CrIr₅ (P4/mmm, tetragonal) / DFT (PBEsol) / bulk modulus K: 369 GPa
CsI₆MnRb (F-43m, cubic) / PET-OMat-S (machine-learned potential) / bulk modulus K: 11 GPa
Co7Ni2Cu (P3m1) / EAM (force field) / bulk modulus K: 174 GPa
Hf3ZrSi8 (Cm) / DFT (PBEsol) / bulk modulus K: 138 GPa